Calculated properties

Calculations on Ti₄MgN₅ [C2/m] with r2SCAN yield a r2SCAN electron-phonon resistivity at 300 K in the lowest-resistivity direction of 32.80 micro-ohm cm, a resistivity anisotropy ρ_max/ρ_min (r2SCAN) of 1.35, a Ziman resistivity ρ_e-ph at T = 77 K (r²SCAN) of 2.93 micro-ohm cm, a r2SCAN phonon-limited TCR at 300 K of 0.442 % per K, a Drude momentum relaxation time at T = 300 K calculated with r²SCAN of 5.8 fs and a ħω_p (r²SCAN) of 4.68 eV.
With r2SCAN+U, we obtain for the (120) surface of ZnNi9O10 [P-1] an E_surf of 1.10 J/m².
With r2SCAN, for the best-conducting or the mean polarisation, we obtain for SnGa₃Sr₂ [P6/mmm] (remark: above a zero of ε1 at 0.99 eV that is too damped to count) an E_pl of the lowest plasmon mode (best-conducting or average polarization) of 12.10 eV.
Calculations on In₄GeBi₂Te [I4̄2m] with r2SCAN yield a calculated density of 6.28 g cm⁻³, a signed distance to the hull of all other phases (positive above) of 8 meV/atom, an atomization energy per atom of 2.69 eV/atom and a density of states at the Fermi level of 0.01 per eV per atom.
With HSE06, we obtain for PaDyO₄ [P4/mmm] (remark: 4f levels left out) a computed band gap E_g of 4.08 eV.
With r2SCAN+U with independent particles and r2SCAN+U's gap, we obtain for Na3Cu2FeO6 [C2/m] a polarization anisotropy of the absorption onset of 0.89 eV, an IPA optical dielectric constant of 12.20, an α(589 nm) of 9.19 per μm and a theoretical maximum solar cell efficiency for a film 30 nm thick of 0.031 %.
Calculations on Fe₂Ba₃TeO₉ [P6₃mc] with r2SCAN+U yield a K_0 of 122 GPa.
Calculations on AuYO₂ [P6₃/mmc] with r2SCAN yield a volume of 16.5 A^3/atom.
With r2SCAN, we obtain for SnCu₅Y₁₂ [Immm] a calculated density of 5.34 g cm⁻³, a signed distance to the hull of all other phases (positive above) of 18 meV/atom, an atomization energy per atom of 4.26 eV/atom and a density of states at the Fermi level of 0.79 per eV per atom.
Calculations on CrNaCs₂Cl₆ [Fm3̄m] with HSE06 (remark: the magnetic order is undecided) yield a maximum local moment m_max of 2.77 μB, a magnetization of 0.00 T and an energy of the lowest non-ferromagnetic order relative to the ferromagnetic state of -1 meV per magnetic atom.
Calculations on the (321) surface of Mo3Ir [Pm-3n] with PBEsol yield an E_surf of 3.19 J/m².
With PBEsol, with the gap widened to HSE06's, we obtain for GaZn₂AgSe₄ [I4̄2m] an ε_∞ (scissor-corrected to the HSE06 gap) of 6.8 and an ε_static (E_g widened to the HSE06 value) of 9.7.
With r2SCAN, we obtain for Pd4Au [I4/m] a calculated density of 13.39 g cm⁻³, a signed distance to the hull of all other phases (positive above) of 4 meV/atom, an atomization energy per atom of 4.01 eV/atom and a density of states at the Fermi level of 1.21 per eV per atom.
Calculations on CdInAlSe4 [I-4] with r2SCAN+rVV10 yield a modulus of rigidity of 17 GPa and a Young's modulus of 45 GPa.
Calculations on K₃SbO₄ [P2/c] with r2SCANh yield a formation energy from the elements of -1.69 eV/atom.
With r2SCAN, we obtain for Ir₂CrTiB₂ [P6̄2m] a magnetization allowing for noncollinear spins of 0.00 T and a ΔE = E(FM) − E(lowest order, noncollinear included) of 98 meV per magnetic atom.
With PBEsol, we obtain for Os₂Ge₃ [Pbcn] (temperature: 300) a phonon contribution to the thermal conductivity along c at 300 K (Peierls–Boltzmann equation, GGA-PBEsol) of 4.54 W/m-K.
Calculations on SiSe (silicon monoselenide) [Cmc2₁] with rev-vdW-DF2 yield a formation energy from the elements of -0.26 eV/atom.
Calculations on HfW2O8 [P213] with r2SCAN's bands fitted to HSE06's (with spin-orbit coupling) yield an E_g of the adopted band structure in HSE06 with spin-orbit interaction of 5.46 eV.
With r2SCAN, we obtain for Ca₄TeSe₃ [R3m] a K_0 of 33 GPa.
With the bands' velocities (r2SCAN, with PBEsol's spin-orbit correction), we obtain for Ni₃Pa [P6₃/mmc] a ħω_p (r2SCAN, incl. any SOC correction) of 3.41 eV.
Calculations on Zn₃CdSe₄ [Pmn2₁] with perturbation theory (r2SCAN) yield an ion-clamped dielectric constant passed to AMSET of 6.3.
Calculations on Ni₄Fe [I4/m] with r2SCAN+DMFT at 600 K with a fixed double counting, paramagnetic, with an assumed rate for phonons yield a DMFT resistivity at 600 K of 68 micro-ohm cm and a S(600 K) from paramagnetic DMFT of 28 μV K⁻¹.
Calculations on SnIn₅Sb₃Te [P1] with r2SCAN yield a calculated density of 5.51 g cm⁻³, a signed distance to the hull of all other phases (positive above) of 5 meV/atom, an atomization energy per atom of 2.76 eV/atom and a density of states at the Fermi level of 0.00 per eV per atom.